## Rh3Zn2Sb (space group P-3m1), +3% uniaxial strain along [11-20]
r2SCAN+SOC results
remark: doubtful
energy difference ΔE with respect to the unstrained lattice: 6.682 meV/atom

## Ge$_2$Sn$_4$Se$_5$Te (space group P3m1), -1.5% biaxial strain in the (11-20) plane, other dimensions held
DFT-PBEsol results
energy difference ΔE with respect to the unstrained lattice: 4.157 meV/atom
avg. in-plane stress (+ = tension): -1.854 GPa

## cesium potassium silver oxide (CsKAg$_2$O$_4$) (space group C2), -1% biaxial strain in the (001) plane
SCAN+rVV10 results
energy difference ΔE with respect to the unstrained lattice: 0.900 meV/atom
avg. in-plane stress (+ = tension): -0.505 GPa

## AlB3N4 (space group P-4m2), +1.5% uniaxial strain along [110]
DFT-PBEsol results
energy difference ΔE with respect to the unstrained lattice: 2.040 meV/atom
longitudinal stress in uniaxial tension (+) or compression (−): 7.027 GPa

## chalcopyrite CdGeAs2 (space group I-42d), -3% uniaxial strain along [110]
SCAN results
energy difference ΔE with respect to the unstrained lattice: 5.760 meV/atom
longitudinal stress in uniaxial tension (+) or compression (−): -2.507 GPa

## lanthanum yttrium thallium sulfide (LaYTl$_2$S$_4$) (space group P2/m), +2.4% biaxial strain in the (001) plane, other dimensions held
MS1 results
energy difference ΔE with respect to the unstrained lattice: 10.04 meV/atom
avg. in-plane stress (+ = tension): 2.432 GPa

## Mg$_2$Pb$_3$S$_3$Se$_2$ (space group R$\bar{3}$m), +2% biaxial strain in the (10-10) plane, other dimensions held
DFT-r2SCAN results
energy difference ΔE with respect to the unstrained lattice: 8.222 meV/atom
avg. in-plane stress (+ = tension): 2.607 GPa

## sodium lead mercury chloride (Na$_2$PbHgCl$_6$) (space group R3), +1.5% uniaxial strain along [1-100], other dimensions held
DFT-PBEsol results
energy difference ΔE with respect to the unstrained lattice: 0.679 meV/atom
longitudinal stress in uniaxial tension (+) or compression (−): 0.540 GPa

## aluminum niobium oxide (AlNbO$_4$) (space group Pnc2), +2.4% uniaxial strain along [100], other dimensions held
TM results
energy difference ΔE with respect to the unstrained lattice: 6.428 meV/atom
longitudinal stress in uniaxial tension (+) or compression (−): 8.942 GPa

## Cr-Co compound Cr$_2$Co (space group Fd$\bar{3}$m), -1.5% biaxial strain in the (111) plane, other dimensions held
r2SCAN+rVV10 results
energy difference ΔE with respect to the unstrained lattice: 9.591 meV/atom
avg. in-plane stress (+ = tension): -9.505 GPa

## β-AgAlO$_2$, +2.4% shear strain between [001] and [010]
PET-OMAD-S+D3(BJ) (machine-learned potential) results
energy difference ΔE with respect to the unstrained lattice: 0.642 meV/atom
τ$_{shear}$: 0.701 GPa

## alpha-GeTe, +1% biaxial strain in the (0001) plane, other dimensions held
DFT-PBEsol results
energy difference ΔE with respect to the unstrained lattice: 2.007 meV/atom
avg. in-plane stress (+ = tension): 1.202 GPa

## wurtzite SiGe (space group P63mc), -2.4% biaxial strain in the (0001) plane
MS1 results
energy difference ΔE with respect to the unstrained lattice: 19.30 meV/atom
avg. in-plane stress (+ = tension): -6.165 GPa

## Ca-Zr-Ir compound CaZrIr$_2$ (space group P4/mmm), -3% biaxial strain in the (001) plane
MACE-MPA-0 (machine-learned potential) results
energy difference ΔE with respect to the unstrained lattice: 19.77 meV/atom
avg. in-plane stress (+ = tension): -5.484 GPa

## scandium gallium aluminum nitride (ScGaAl$_2$N$_4$) (space group P3m1), -1% uniaxial strain along [0001]
DFT (LDA) results
energy difference ΔE with respect to the unstrained lattice: 0.900 meV/atom
longitudinal stress in uniaxial tension (+) or compression (−): -2.401 GPa

## Ti-Ag compound TiAg (space group Pmma), -2.4% biaxial strain in the (010) plane
PET-OMat-S (machine-learned potential) results
energy difference ΔE with respect to the unstrained lattice: 7.844 meV/atom
avg. in-plane stress (+ = tension): -3.158 GPa